DFT results

a collision-limit estimate on CCSD(T)//PBE0-D3(BJ) run on gas-phase reaction GaHBr2 → GaHBr + Br (remark: not checked against measurements) finished: log10(k∞,max/s⁻¹) at 200 °C = -23.6, log10(k∞,max/s⁻¹) at 300 °C = -16.6, log10(k∞,max/s⁻¹) at 400 °C = -11.6
r2SCAN+rVV10 run on (1,3-cyclohexadiene)(methylcyclopentadienyl)iridium adsorbed on Ir(111), with a quarter layer of O in fcc hollows (2×2), coverage 0.98 per nm², intact finished: net charge of the adsorbed species by Bader partitioning = 0.37 e, adsorbate-induced work-function shift, Δφ = -2.18 eV
transition-state theory on HSE06-D3(BJ)//r2SCAN+rVV10 run on amorphous Si3N4 with 4.3 NH2 and 4.3 NH per nm², aniline adsorbed, 1.16 nm² cell (remark: not checked against measurements; one patch of a glass that a learned potential made; the reference surface relaxed to a lower form; the slab has a lower form) finished: Arrhenius activation energy of molecular desorption at 250 °C = 0.87 eV, log10 of the molecular desorption rate constant in s⁻¹ at 150 °C = 6.8, log10 of the molecular desorption rate constant in s⁻¹ at 250 °C = 8.8, log10 of the molecular desorption rate constant in s⁻¹ at 350 °C = 10.1, log10 of the molecular desorption rate constant in s⁻¹ at 450 °C = 11.0
r2SCAN-D4//ωB97X-D3(BJ) run on the gas-phase dissociation InH2(NH3) → InH2 + NH3 (remark: not checked against measurements) finished: BDE at 0 K = 0.62 eV
RPBE run on Σ25 (710)[001] symmetric tilt grain boundary in rock-salt TiN (remark: not checked against measurements) finished: EGB = 1.598 J m⁻²
ωB97M-V without VV10//ωB97X-D3(BJ) run on gaseous Ni(allyl), name: (allyl)nickel finished: dipole moment μ = 2.25 D
r2SCAN with HSE06 band edges run on 3C-carborundum (F-43m), Mo_i defect (remark: a lower state may be missing; a further charge may be stable; a charge may not be stable) finished: maximum stable charge state, q_max = 4 e
HSE06 on r2SCAN geometries run on amorphous phase of In-Ga-Zn-O with 3:1:1 cation stoichiometry, O atom (bonded to 3 In and 1 Zn; 3.89 Å from the defect) at interstitial H (charge -1; as a hydroxyl; nearest metals In at 2.7 Å, In at 2.8 Å, In at 2.9 Å, In at 3.0 Å and Zn at 3.1 Å) (remark: such values missed their lab check; a learned potential made the glass; metals trap two of the electrons, and in HSE06 such forms are almost never as stable as charge +1; includes a lasting rearrangement of the glass) finished: ¹⁷O C_Q = 2.63 MHz
scalar-relativistic r2SCAN run on pair of neutral As and Tc atoms in vacuum, lowest electronic state found, relative to the separate atoms (remark: not checked against measurements) finished: interatomic potential energy U(r) at r = 0.7 Å = 653.5 eV, interatomic potential energy U(r) at r = 0.8 Å = 398.8 eV, interatomic potential energy U(r) at r = 0.9 Å = 252.1 eV
r2SCAN+rVV10 run on initially clean Si(100)-p(2×2) with buckled dimers after adsorption of 3.4 F atoms per nm², removal of one surface atom as SiF(g), 1.18 nm² cell (remark: not checked against measurements; an upper bound) finished: minimum removal energy over the sites sampled, any ligands coming from the surface = 6.00 eV
r2SCAN+rVV10 on r2SCAN geometries run on additional iridium atom in the amorphous SiO2 matrix, charge -1, Fermi level at mid-gap, mean over cells' lowest sites (remark: not checked against measurements; a learned potential made the glass) finished: heat of solution relative to bulk Ir = 5.99 eV, E_sol (ref. free Ir atom) = -1.58 eV
HSE06 on r2SCAN geometries run on amorphous phase of In-Ga-Zn-O with 1:1:2 cation stoichiometry, O atom (bonded to 1 In, 1 Ga and 1 Zn at 1.88 to 2.06 Å), defect-free, quenched sample 5 (remark: such values missed their lab check; a learned potential made the glass) finished: ¹⁷O C_Q = 5.58 MHz
r2SCAN run on monoclinic hafnium(IV) oxide, N_O defect, on the O site with 3 Hf neighbours at a mean 2.08 Å, net spin 1 μB at charge +6 and 0 μB at charge +5, in a metastable form at charge +5 (remark: it has rearranged away from the named sites; an unsure charge correction; one charge would lose its carrier to a band; such values missed their lab check) finished: effective harmonic phonon energy of the q = +6 potential energy curve in the +6/+5 configuration coordinate diagram = 27 meV, energy released on relaxing charge state +5 from the equilibrium geometry of charge state +6 to its own = 1.77 eV, HR factor, q = +5, starting at the q = +6 geometry = 48, effective harmonic phonon energy of the q = +5 potential energy curve in the +6/+5 configuration coordinate diagram = 34 meV, FWHM at 0 K of the luminescence from electron capture by a centre of charge +6 = 0.59 eV
non-spin-polarized r2SCAN+rVV10//rev-vdW-DF2 run on reaction CCHCHCCHC* → CCHCHC* + CHC* on C49-TiSi2(021) (remark: the same calculation in rev-vdW-DF2 missed its lab check; these minima needn't be the lowest) finished: forward barrier height from the neighboring reactant-side minimum to the saddle point = 1.149 eV, reverse barrier height measured from the first local minimum past the saddle point = 0.120 eV
HSE06 run on Zn-Zr co-doped wurtzite GaN with 4.17% Zn and 4.17% Zr on the cation sites, stress-free, one quasi-random Ga44Zn2Zr2N48 cell (remark: not checked against measurements) finished: unit-cell parameter a = 3.207 Å, unit-cell edge c = 5.193 Å
r2SCAN+rVV10//rev-vdW-DF2 run on bond scission of adsorbed CH2NH that gives CHNH* and H* on rhodium (111) (remark: not checked against measurements; the slab's lower magnetic state isn't used) finished: reaction energy with each species adsorbed separately = -0.35 eV
HISS run on a Si dangling bond (backed by two Si and one O) near the interface of SiO2 on Si0.75Ge0.25(001) strained to Si, 0.7 Å into the Si0.75Ge0.25 from interface 2, total charge 0, reaction: Si-H → bare Si + H on a nearby anion (remark: one path at one site in one model; the same calculation in HSE06 missed its lab check) finished: activation barrier in the forward direction = 3.50 eV, energy of the transition state relative to the final state = 0.75 eV, reaction energy = 2.74 eV
PBEsol (partly with r2SCAN force constants) + T-matrix and Boltzmann transport run on aluminium nitride, Er_Al defect, neutral, 1e20 defects/cm³ (remark: the same calculation in r2SCAN missed its lab check) finished: defect contribution to the mean phonon scattering rate at 2 THz = 18 ns⁻¹, defect contribution to the mean phonon scattering rate at 3 THz = 660 ns⁻¹, defect contribution to the mean phonon scattering rate at 4 THz = 160 ns⁻¹, defect contribution to the mean phonon scattering rate at 6 THz = 77 ns⁻¹, defect contribution to the mean phonon scattering rate at 8 THz = 94 ns⁻¹, defect contribution to the mean phonon scattering rate at 12 THz = 73 ns⁻¹
LDA on r2SCAN+rVV10 geometries run on free-standing (001) slab of polar orthorhombic (Pca21) Hf0.5Zr0.5O2 with 6 cation layers, polar axis c, Hf and Zr in alternate planes, with 1 × (3 O replaced by 2 N) on each face per 26 Å² cell, faces named by its polarization as cut (remark: not checked against measurements; the film left that phase as it relaxed, and what it became depends on the search; rough, as the bare film leaves this phase) finished: ΔE per 3 O → 2 N substitution (vs. bare film, NH3 in, H2O out, negative if favorable) = 5.244 eV
transition-state theory on r2SCAN+rVV10 run on amorphous Al2O3 with 7.2 OH per nm², MoCl5 adsorbed on a full inhibitor layer of iodoethane (bound by EtI + H* → C2H5* + HI; 4.5 per nm²), less one molecule per cell,, 1.11 nm² cell (remark: not checked against measurements; a better pose may have been missed; one patch of a glass that a learned potential made; the slab has a lower form; with estimated vibrations) finished: Arrhenius activation energy of molecular desorption at 400 °C = 0.58 eV, log10(A_des / s⁻¹) for molecular desorption at 400 °C = 16.5, log10 of the molecular desorption rate constant in s⁻¹ at 250 °C = 11.0, log10 of the molecular desorption rate constant in s⁻¹ at 400 °C = 12.2, log10 of the molecular desorption rate constant in s⁻¹ at 550 °C = 13.0
B3LYP-D4/C-PCM with no outer waters run on Cu(HSO4)(H2O)5⁺ (aq), octahedral, doublet, ligand bound by 1 sulfuryl O, protonated at sulfuryl O; ligand, in any protonation state: sulfate finished: d(O–H) of the most positively charged hydrogen = 0.973 Å, ZPVE = 399.5 kJ/mol, coordination number of the Cu center = 6
PBEsol run on bare α-quartz SiO2(0001), closed by siloxane bridges, band of the Hf-Cl stretch of Cl bonded to Hf (one mode per cell) at the reacting site after the step HfCl4 → HfCl3* + Cl*, 1.4 nm² cell (remark: not checked against measurements; the product may have lower forms; rough, from few k-points) finished: infrared band strength per cell, summed over the two in-plane axes = 28 km/mol
ωB97M-V/SMD//B3LYP-D4 run on Si–Si bond cleavage by water in the Si cluster model Si(SiH3)(OH)F-SiH3 in the aqueous phase, 3 further explicit waters, in pure water, associative path (remark: this method missed its lab check) finished: ΔE‡_elec(gas) contribution to ΔG‡ (25 °C) = 104.7 kJ/mol, implicit solvation term in ΔG‡ (25 °C) = -68.1 kJ/mol, zero-point correction to the Gibbs free energy barrier at 25 °C = -0.6 kJ/mol, thermal enthalpy contribution to the Gibbs free energy of activation at 25 °C = -2.4 kJ/mol, −TΔ‡S (25 °C) = 46.8 kJ/mol
r2SCAN+SOC + Boltzmann transport with a constant mean free path run on B2 Lu3 Ni7 (P63/mmc), r2SCAN structure (remark: the same calculation in r2SCAN missed its lab check) finished: apparent carrier concentration from the magnitude of the mean Hall coefficient at 295 K = 2.52 ×10²² cm⁻³, carrier Hall mobility normalised to a mean free path of 1 nm at 295 K = 1.33 cm2/V·s
binary-encounter-Bethe (BEB) theory on Hartree-Fock orbitals with an ωB97M-V threshold run on gaseous BiBr, name: bismuth monobromide (remark: not checked against measurements) finished: total cross section for ionization by electron impact at 10 eV = 0.724 Å², total cross section for ionization by electron impact at 12 eV = 1.64 Å², total cross section for ionization by electron impact at 15 eV = 3.59 Å², total cross section for ionization by electron impact at 20 eV = 5.94 Å², total cross section for ionization by electron impact at 30 eV = 8.40 Å², total cross section for ionization by electron impact at 50 eV = 9.58 Å²
optB88-vdW//rev-vdW-DF2 run on elementary step CH2NH* → CH2* + NH* on CoAl(110) with mixed Al/Co termination (remark: the same calculation in rev-vdW-DF2 missed its lab check) finished: Ea from the adsorbed reactant = 1.07 eV, Ea,app (from the gas-phase reactant) = -0.80 eV
RPBE run on a 3-atom Mg cluster on Cu(111), lowest form found, unreacted with the surface (remark: the same calculation in r2SCAN+rVV10 missed its lab check) finished: energy gain per atom on clustering of isolated adatoms (positive if clustering is favourable) = 0.00 eV, energy to remove one atom from the cluster as an isolated adatom = 0.09 eV, E_f/atom, referenced to the bulk metal = -0.01 eV, cluster binding energy per atom with respect to atoms in vacuum (> 0 if bound) = 1.34 eV
r2SCAN+rVV10 run on vacant O site near the amorphous HfO2/monolayer WS2 interface, 3.2 Å into the amorphous HfO2 from interface 1, total charge +1, reaction: H in the O vacancy → the vacancy + H on a nearby anion (remark: one path at one site in one model; not checked against measurements) finished: activation barrier in the forward direction = 2.46 eV
transition-state theory on optB88-vdW//r2SCAN+rVV10 run on tungsten (110) surface with an ordered (2×1) oxygen adlayer in three-fold hollows at half-monolayer coverage, reaction MoF6 → MoF5* + F*, 1.13 nm² cell, gas at 10 Pa (remark: r2SCAN+rVV10 missed its lab check on sticking probabilities; includes a rearrangement of the surface; other bonds change too; the product can fall back, so it assumes a further step that takes 1 s) finished: lg(r_net / s⁻¹) per site, competing pathways excluded, T = 150 °C = 0.5, lg(r_net / s⁻¹) per site, competing pathways excluded, T = 250 °C = -0.4, lg(r_net / s⁻¹) per site, competing pathways excluded, T = 350 °C = -2.3, lg(r_net / s⁻¹) per site, competing pathways excluded, T = 450 °C = -3.8
ωB97X-D3(BJ) run on association complex formed by MoI4 and SiH2Cl2 in the gas phase before they exchange ligands to yield MoClI3 and SiH2ClI, triplet finished: silicon–iodine distance for the bond that the reaction forms = 3.93 Å, MBO(Si–I) for the bond formed during the reaction = 0.00
PBEsol + a Boltzmann size-effect model run on Li2RhGa (F-43m), averaged over orientations, single crystal with fully diffuse surfaces (remark: not checked against measurements; its bulk resistivity comes from a calculation that missed its lab check) finished: resistivity at 295 K for a film thickness of 5 nm = 16.4 μΩ cm, resistivity at 295 K for a film thickness of 10 nm = 12.2 μΩ cm, resistivity at 295 K for a film thickness of 20 nm = 9.90 μΩ cm, resistivity at 295 K for a film thickness of 50 nm = 8.53 μΩ cm
r2SCAN+rVV10 run on CoCl2(10-14) slab, top Co atom (originally bonded to 5 Cl) carrying 2 HCOO (the surface has 2 Cl fewer), 1.49 nm² cell finished: Bader charge on Co = 1.30 e, combined Bader charge of the ligands = -1.39 e, outward displacement of the Co atom = 0.22 Å, shortest bond distance from the Co atom to the surface = 2.28 Å, remaining surface coordination of the Co atom, ligands excluded = 3